Compound & Symmetry & Theory & Magnetic moment [μB/atom] \\
\hline
Pt7IrO15F & P31 & B3LYP & 0.00 \\
ordered Cs0.25Rb0.75LuHfO4 & C2/m & r²SCAN & 0.00 \\
Pt4SiAs5Se2 & P21 & r²SCAN & 0.00 \\
Fe2RuAl2Si3 & P-1 & r²SCAN & 0.00 \\
ScGa6 & P4/nbm & r²SCAN & 0.00 \\
Li8Sn11OsBr32 & C2/m & HSEsol & 0.00 \\
Cd2HfO4 & Pbam & HSE & 0.00 \\
K3Cu3W2S7 & P21 & r²SCAN & 0.00 \\